Computed values

Crystal	Space group	System	Method	Remark	Result	observed
MgSr₂Ba	P4mm	-	DFT (r2SCAN)	-	plasma frequency 2.40 eV; rms Fermi velocity 3.71 ×10⁵ m/s; resistivity times mean free path 34.9 ×10⁻¹⁶ Ω m²; lowest plasma frequency 1.24 eV; highest plasma frequency 2.80 eV; resistivity times mean free path along best axis 26.7 ×10⁻¹⁶ Ω m²	-
Pt₃PdBa₈	R-3m	-	r2SCAN+rVV10	-	lowest plasmon 2.63 eV; width of clear window above plasmon 0.00 eV	-
YBiMg2O6	R3	holes	HSE06 with spin–orbit coupling	The holes are so heavy that they may hop rather than move in bands, which the calculation assumes	Seebeck coefficient at 600 K (doping 1e+18 per cm³) 901 μV/K; Seebeck coefficient at 600 K (doping 1e+19 per cm³) 702 μV/K; Seebeck coefficient at 600 K (doping 1e+20 per cm³) 504 μV/K; Seebeck coefficient at 600 K (doping 1e+21 per cm³) 306 μV/K	-
Nb₆YCl₁₈	R-3	-	r2SCAN+rVV10	-	volume 25 Å³/atom	-
Os₂OCl₈	C2/m	-	r2SCAN+rVV10	-	field gradient Vzz (Os) 17.3 ×10²¹ V/m²; field gradient's asymmetry (Os) 0.88; quadrupole coupling size (Os) 360 MHz; highest NQR line (Os) 202 MHz	-
α-bismuth(III) selenide	-	-	HSEsol	-	calculated band gap 0.8 eV	band gap 0.27 eV (tetradymite, 298 K)
TiNb2Pt	P42/mmc	-	DFT (r2SCAN)	-	field gradient Vzz (Pt) -2.69 ×10²¹ V/m²; field gradient's asymmetry (Pt) 0.13	-
Ce₃CaK₄S₈	R-3m	-	r2SCAN+rVV10	-	mean Bader basin volume (K) 21.1 Å³; mean Bader basin volume (Ca) 13.6 Å³; mean Bader basin volume (Ce) 19.7 Å³; mean Bader basin volume (S) 34.5 Å³	-
UAu₂Na₂Te₄	C2/m	-	r2SCAN+rVV10	-	mean Bader charge (Na) 0.86 e; mean Bader charge (Au) -0.34 e; mean Bader charge (U) 1.75 e; mean Bader charge (Te) -0.70 e	-
monoclinic ZrO2	P21/c	Ca on Zr's site next to N on O's site	DFT (r2SCAN)	the host may rearrange around Ca_Zr(0); the host may rearrange around N_O(+3)	binding energy (positive if they attract) (Ca_Zr(0) + N_O(+3) → Ca_Zr–N_O(+3)) 2.53 eV	-
3R-molybdenum disulphide	R3m	antisite S on the Mo sublattice (SMo), under the most favorable growth conditions for the defect	r2SCAN+rVV10 with HSE06 band edges	-	formation energy with Fermi level at valence band top (charge 0) 3.50 eV; formation energy with Fermi level at valence band top (charge -1) 4.27 eV; formation energy with Fermi level at valence band top (charge -2) 5.64 eV	-
RhRuNiCr	Pmmm	-	r2SCAN with spin–orbit coupling	-	orbital moments (spins along a, Ru) 0.086 μB; orbital moments (spins along a, Rh) 0.054 μB	-
C₁₀H₁₄MnN₈O₂	P-1	-	r2SCAN+rVV10 shifted to the HSE06 gap	-	onset of direct absorption at 10 per μm 6.47 eV	-
MgNH (magnesium imide)	P6/m	Mg-site Mn (MnMg), 6j site at (0.07, 0.43, 0), in equilibrium with the host's decomposition products	r2SCAN with HSE06 band edges	-	formation energy with Fermi level in mid gap 1.10 eV	-
monolayer PbI2 on HfTe2	-	-	r2SCAN+rVV10 with HSE06 band edges	this method failed a lab check: a barrier's change between two contacts, against spectra	electron barrier 0.533 eV	-
Al₃Au₂IrZr₃	P-62m	197Au Mössbauer effect	DFT (r2SCAN)	-	quadrupole splitting (Au) -0.93 mm/s; field gradient Vzz (Au) -8.73 ×10²¹ V/m²; field gradient's asymmetry (Au) 0.00	-